orthorhombic BeZnO2 (#31), -3% equibiaxial strain in (001), other strain components zero by PBE (remark: doubtful) => energy relative to the unstrained cell 23.47 meV/atom
4H-copper (#194) by SevenNet-l3i5 (machine-learned potential) => bulk modulus 158 GPa [measured: Cu (fcc): bulk modulus = 139 GPa (single crystal, 298 K, derived from measured single-crystal elastic constants)]
orthorhombic NbWO4 (#65) by LDA (VWN) => calculated band gap 0.0 eV
LiNbO3-type zinc metastannate (#161), under uniaxial strain of +2% in the [11-20] direction, other dimensions fixed by MACE-MPA-0 (machine-learned potential) => energy relative to the unstrained cell 4.077 meV/atom, uniaxial stress, positive in tension 5.508 GPa
orthorhombic K2OsCl4Br2 (#44) by PBE (remark: doubtful: it includes the strain energy of another functional's geometry) => formation energy -1.1 eV/atom
hexagonal sodium telluride (Na2Te) (#194) by PBE => formation energy -0.9 eV/atom [measured: Na2Te (Fm-3m): formation enthalpy = -349.4 kJ/mol (298 K)]
trigonal ordered In0.5Ga0.5Sb (#156) by PET-OMat-S (machine-learned potential) => shear modulus (Hill average) 20.87 GPa, Young's modulus (Hill average) 53.10 GPa, elastic constant C11 68.28 GPa, elastic constant C12 27.69 GPa, elastic constant C13 19.12 GPa, elastic constant C33 80.80 GPa
rhombohedral ordered CuTa0.5Nb0.5O3 (#146) by PBE0 => calculated smallest direct gap 2.352 eV